Calculations on K4La3PrSe8 in R-3m, #166 with r2SCAN+rVV10 shifted to the HSE06 gap yield a refractive index perpendicular to the c axis at 589 nm of 2.47 and a c-axis refractive index at 589 nm of 2.29.